Task: estimate the HSE06 result for BaC2O5 (Cm).
Answer: magnetic moment per atom 0.00 μB/atom

Q: What does PBEsol give for BaRh₂Ge₂ (No. 139)?
A: The magnetic moment per atom is 0.00 μB/atom.

Q: What does r2SCAN+rVV10 give for LaInBiSb (No. 12)?
A: The magnetic moment per atom is 0.00 μB/atom.

Q: What does r2SCAN give for LuHfHO₃ (No. 160)?
A: The magnetic moment per atom is 0.00 μB/atom.

Q: What does r2SCAN give for Mg₂Si₅O₁₂ (No. 46)?
A: The magnetic moment per atom is 0.00 μB/atom.

Q: What does r2SCAN+rVV10 give for SiTeS (No. 14)?
A: The magnetic moment per atom is 0.00 μB/atom.

Task: estimate the r2SCAN+rVV10 result for Ba4InSb3O12 (P4/mmm).
Answer: magnetic moment per atom 0.00 μB/atom

Task: estimate the r2SCAN result for TmY₇Ac₈O₂₄ (No. 1) (remark: 4f moments left out).
Answer: magnetic moment per atom 0.00 μB/atom